Calculated properties

Compound, Symmetry, System, Method, Remark, Result
Li₂BeSiTe₄, "P1, triclinic", +1.5% (001) biaxial strain, PBEsol, -, E_strain 0.907 meV atom⁻¹; mean in-plane stress σ_∥ (positive = tensile) 0.429 GPa
NaTaI₆, "C2/m, monoclinic", +2% (010) biaxial strain, rev-vdW-DF2, -, E_strain 2.573 meV atom⁻¹; mean in-plane stress σ_∥ (positive = tensile) 0.533 GPa
HfRhP, "Pnma, orthorhombic", +3% (001) biaxial strain, HSE03, -, E_strain 30.57 meV atom⁻¹; mean in-plane stress σ_∥ (positive = tensile) 10.40 GPa
TiSe5, Cmcm, +1.2% biaxial strain in the (010) plane, PET-MAD-S 1.6+D3(BJ) (machine-learned potential), -, E_strain 2.346 meV atom⁻¹; mean in-plane stress σ_∥ (positive = tensile) 1.303 GPa
ordered HgSe₀.₁₂₅Te₀.₈₇₅, "Pmm2, orthorhombic", -2.4% (001) biaxial strain, r²SCAN, -, E_strain 4.780 meV atom⁻¹; mean in-plane stress σ_∥ (positive = tensile) -0.943 GPa
Zn2GaAl, C2/m, "+2.4% biaxial strain in the (001) plane, other dimensions held", PBEsol, doubtful, E_strain 10.03 meV atom⁻¹
Fe₂Si, "P3̄m1, trigonal", -1% (0001) biaxial strain, MACE-MPA-0 (machine-learned potential), -, E_strain 3.320 meV atom⁻¹; mean in-plane stress σ_∥ (positive = tensile) -4.963 GPa
Hg₃Zn₃SSe₅, "P3m1, trigonal", "under biaxial strain of +3.6% in the (0001) plane, other dimensions fixed", MACE-MPA-0 (machine-learned potential), -, E_strain 21.36 meV atom⁻¹; mean in-plane stress σ_∥ (positive = tensile) 3.317 GPa
MgAg₂TeSe₄, "Imma, orthorhombic", "under biaxial strain of +1% in the (010) plane, other dimensions fixed", PBEsol, -, E_strain 1.939 meV atom⁻¹; mean in-plane stress σ_∥ (positive = tensile) 1.453 GPa
UCd₂O₅, "C2/c, monoclinic", +2% (001) biaxial strain, r²SCAN, -, E_strain 3.600 meV atom⁻¹; mean in-plane stress σ_∥ (positive = tensile) 2.044 GPa
Mg2Ga2S5, P-3m1, -2% biaxial strain in the (0001) plane, r2SCAN+D3(BJ), -, E_strain 8.535 meV atom⁻¹; mean in-plane stress σ_∥ (positive = tensile) -3.421 GPa
Mo2S2SeTe, -, "sheet, +1.6% biaxial strain in its plane", PET-OMAD-S (machine-learned potential), -, E_strain 6.245 meV atom⁻¹; average in-plane stress (tensile positive) 1.993 N/m
TiNb₂Ru₄Al, "R3̄m, rhombohedral", -1% (0001) biaxial strain, SevenNet-0 (machine-learned potential), -, E_strain 1.851 meV atom⁻¹; mean in-plane stress σ_∥ (positive = tensile) -1.963 GPa
Zr₂TiPtS₈, "P2/m, monoclinic", uniaxial [010] strain of +3.6%, rev-vdW-DF2, -, "E_strain 10.57 meV atom⁻¹; σ (uniaxial, tension positive) 4.597 GPa"
ordered In₀.₂₅Ga₀.₇₅Ni, "R3̄m, rhombohedral", uniaxial [112̄0] strain of +3%, PET-OMat-S (machine-learned potential), -, "E_strain 4.037 meV atom⁻¹; σ (uniaxial, tension positive) 3.253 GPa"
ordered SrTe₀.₇₅S₀.₂₅, "Pm3̄m, cubic", uniaxial [001] strain of +2%, r²SCAN, -, "E_strain 3.417 meV atom⁻¹; σ (uniaxial, tension positive) 1.504 GPa"
Cd3Zn3Se5Te, P3m1, +0.8% biaxial strain in the (0001) plane, r²SCAN, -, E_strain 0.847 meV atom⁻¹; mean in-plane stress σ_∥ (positive = tensile) 0.737 GPa
HfCo₄Ge₆, "I4̄2m, tetragonal", "+1% strain along [110], no Poisson relaxation", MACE-MPA-0 (machine-learned potential), -, "E_strain 0.895 meV atom⁻¹; σ (uniaxial, tension positive) 1.938 GPa"
corundum-type In2O3, R-3c, +6.75% shear strain between [1-100] and [11-20], r²SCAN, -, E_strain 12.88 meV atom⁻¹; shear component of the stress tensor 4.735 GPa
BaScRhO₆, "P3̄1c, trigonal", "under biaxial strain of -3% in the (0001) plane, other dimensions fixed", PET-OMat-S (machine-learned potential), -, E_strain 20.10 meV atom⁻¹; mean in-plane stress σ_∥ (positive = tensile) -7.162 GPa
RhNiAgIn3, Amm2, +2% biaxial strain in the (001) plane, BEEF-vdW, doubtful, E_strain 5.965 meV atom⁻¹
PbSiGe₂, "Pmm2, orthorhombic", -0.75% (001) biaxial strain, HSE06, -, E_strain 1.016 meV atom⁻¹; mean in-plane stress σ_∥ (positive = tensile) -0.834 GPa
Sc2Pd4ZnIn, R-3m, -0.75% biaxial strain in the (11-20) plane, PET-OMAD-S (machine-learned potential), -, E_strain 1.153 meV atom⁻¹; mean in-plane stress σ_∥ (positive = tensile) -1.546 GPa
Sc3CoIn, P63/mmc, -2.4% uniaxial strain along [1-100], MACE-MPA-0 (machine-learned potential), -, "E_strain 3.140 meV atom⁻¹; σ (uniaxial, tension positive) -2.066 GPa"